Calculations on Pb₄GeTe₅ (space group I4/mmm, No. 139) with MACE-MPA-0 (machine-learned potential) yield a c44 of 11.91 GPa, a Hill-averaged Poisson ratio of 0.272, an aggregate compressional wave velocity VP of 2.982 km/s, a transverse wave speed cT in a polycrystalline solid of 1.669 km/s and a Debye temperature from elastic wave velocities of 170.9 K. Calculations on AgCu₂ (space group I4/mmm, No. 139) with PBEsol yield a D(E) averaged from about 0.2 eV below to about 0.2 eV above EF of 0.299 states/eV per atom, a ħω_p (directional average) of 8.545 eV, a free-carrier plasma energy in the ab plane of 8.571 eV, an unscreened plasma frequency along c of 8.493 eV, a (ρλ)_avg over directions of 7.605 10⁻¹⁶ Ω m² and a (ρλ)_ab of 7.422 10⁻¹⁶ Ω m². With HSEsol, we obtain for Mg₂Ru₂P (space group P4/mbm, No. 127) a D(E) averaged from about 0.2 eV below to about 0.2 eV above EF of 0.223 states/eV per atom. With vdW-DF3-opt1, we obtain for Au₂CuSi (space group P4/mmm, No. 123) a D(E) averaged from about 0.2 eV below to about 0.2 eV above EF of 0.287 states/eV per atom and an average band velocity magnitude at EF of 9.527 10⁵ m/s. Calculations on BaSrTe₂ (space group R3̄m, No. 166) (+3% uniaxial strain along [11-20], other dimensions held) with r2SCAN yield an elastic strain energy of 6.211 meV atom⁻¹ and a σ_uniaxial (tensile > 0) of 1.582 GPa. With r2SCAN, we obtain for TaW5 (space group Cmmm) (at 6 GPa) an average volume per atom of 15.9 Å³ per atom. Calculations on BeZnTeSe (space group P1, No. 1) with LDA yield an alloy formation enthalpy from the R3m parent compounds BeZnTe₂ and BeZnSe₂ of 34.55 meV atom⁻¹. With MS2, we obtain for B2 iron monosilicide (at 3 GPa) an average volume per atom of 10.2 Å³ per atom. Calculations on ZrTiS₄Br₃Cl (space group P1, No. 1) with HSE06+D3(BJ) (remark: doubtful) yield an average electron effective mass of 2.60 m0. With MGGAC, we obtain for TiNbVBi (space group I4/mmm, No. 139) (+0.5% biaxial strain in the (100) plane) a D(E) averaged from about 0.2 eV below to about 0.2 eV above EF of 0.705 states/eV per atom. With mBEEF, we obtain for W₃VSi₂C₆ (space group P3m1, No. 156) (at 10 GPa) an average volume per atom of 11.2 Å³ per atom. Calculations on InNbO₃ (space group P4mm, No. 99) with HSE06 yield a ΔHf of -2.12 eV atom⁻¹. Calculations on CsRbMg2As2 (space group P4mm) with PET-MAD-S 1.6 (machine-learned potential) yield a minimum optical phonon frequency ω_min at the Γ point (imaginary modes negative) of 61.99 cm⁻¹, an average lattice thermal conductivity at 300 K of 2.317 W/mK, a 300 K lattice thermal conductivity (LTC) transverse to the c axis of 3.142 W/mK, a phonon thermal conductivity along the c-axis at 300 K of 0.666 W/mK and a mean κ_lat of the monoisotopic crystal at T = 300 K of 2.354 W/mK. With r2SCAN, we obtain for calcium ferrate(IV) (space group Pm3̄m, No. 221) (on the lattice of BaFeO3) a minimum optical phonon frequency ω_min at the Γ point (imaginary modes negative) of -121.7 cm⁻¹. Calculations on InGaS3 (space group Cmc21) (-1% uniaxial strain along [100]) with rVV10 yield an average volume per atom of 23.0 Å³ per atom. Calculations on Mg₃CdTe₄ (space group P4̄3m, No. 215) with PBEsol yield a ΔHf of -0.71 eV atom⁻¹. With LDA, we obtain for potassium hexafluorotantalate(V) (space group Fm3̄m, No. 225) an average volume per atom of 21.5 Å³ per atom. Calculations on Ca₆Mg₃CdAl₂ (space group I4mm, No. 107) with r²SCAN+SOC yield a D(E) averaged from about 0.4 eV below to about 0.4 eV above EF of 0.614 states/eV per atom and an alloy formation enthalpy from the P4/mmm parent compounds Ca₃Mg₂Al and Ca₃Cd₂Al of 1.718 meV atom⁻¹. Calculations on Ti2InN (space group R-3m) with rev-vdW-DF2 yield a D(E) averaged from about 0.2 eV below to about 0.2 eV above EF of 0.676 states/eV per atom and an average band velocity magnitude at EF of 2.556 10⁵ m/s. With MACE-MPA-0 (machine-learned potential), we obtain for ScGaAl₂N₄ (space group P4̄2m, No. 111) (-1.5% uniaxial strain along [001]) an average volume per atom of 11.8 Å³ per atom. Calculations on NiAuTe (space group F4̄3m, No. 216) with PET-OMat-S (machine-learned potential) yield a Hill-averaged shear modulus GH of 7.64 GPa, an isotropic Young's modulus in the Voigt–Reuss–Hill (VRH) scheme of 22.35 GPa, a c11 of 110.5 GPa, a c12 of 90.64 GPa, a c44 of 6.41 GPa and a Hill-averaged Poisson ratio of 0.462. Calculations on Ba₄SrAu₂S₇O (space group Cm, No. 8) (+1.5% biaxial strain in the (100) plane) with RS-DDH yield a calculated band gap Eg of 1.41 eV. With r2SCAN, we obtain for Cs₂AgRhF₆ (space group Fm3̄m, No. 225) a D_calc of 5.671 g/cm³, a mean nearest-neighbour distance of 2.271 angstrom, a cell parameter a of 8.844 angstrom and an average Ag-site bond length (6 nearest neighbors) of 2.418 angstrom. Calculations on NiCo₂SiGe (space group P6̄m2, No. 187) (at 6 GPa) with PBEsol yield a calculated band gap Eg of 0.00 eV.